Calculated properties

Within kinetic Monte Carlo on the mean of r2SCAN and BEEF-vdW, chemisorbed O on 1 ML Rh/Ir(111) after dosing 30 L of O₂ at 400 K is found to have an O* coverage of 0.48 ML.
O on Pd(111) under +10% strain was studied in HSE06 (our DFT code, free layers: 2, layers: 4), where its adsorption energy of oxygen at a coverage of 1/4 ML equals -1.04 eV and its work function at 1/4 ML relative to the clean surface equals 0.71 eV.
O/Pt/Ir/Pt(111) at +2.5% strain was studied in RPA (GPAW, free layers: 2, k points: 6, layers: 4), where its adsorption energy of oxygen at a coverage of 1/4 ML equals -1.08 eV and its differential O adsorption energy from 1/4 to 1/2 ML equals -0.78 eV.
the S dopant occupying Si site 1 in the amorphous Ti₀.₅₀Si₀.₅₀ contact film on Si (wide sample 4, neighboring atoms: 2 Ti and 4 Si) was studied in HSE06 + SOC, where its E_seg (bulk → site) equals -3.43 eV and its electron SBH shift equals 0.085 eV.